DFT results

Within r2SCAN, the recoil ejection of HfCl4 from the surface of initially bare amorphous HfO2, then modified (added HCl: 7.5 per nm²) (kick along the outward normal to the group HfCl4 as a whole with ligands that it shared with its neighbours, which has 2 Hf-Cl and 2 Cl-Hf bonds to the surface and whose Hf lies 2.09 Å below the highest atom, 1.19 nm² cell at 0 K) (remark: a learned potential made the glass; on a coarse k-mesh that may miss the band edges) is found to have a calculated bandgap (E_g) of the slab model before recoil momentum is imparted of 3.57 eV.